We ran PBEsol on a molybdenum atom occupying a zirconium lattice site (Mo(Zr)) (5-fold site) in Zr4N3 (P-1) (sublattice concentration 1/16) and found that its substitution energy is 2.95 eV.
We ran PBEsol on InPdBa (C2/m) and found that its volume per atom is 27.8 A^3/atom.
We ran N12 on MnPrGe (P4/nmm) and found that its N(E) within ~0.2 eV of E_F is 1.759 states/eV per atom, its spin polarization ratio near the Fermi energy is 44.93 % and its maximum atom-resolved spin moment is 2.118 μ_B.
We ran HSE06 on a zirconium atom occupying an yttrium lattice site (Zr(Y)) in ZnAgYLa (P4mm) (sublattice concentration 1/8) and found that its substitution energy is 0.89 eV.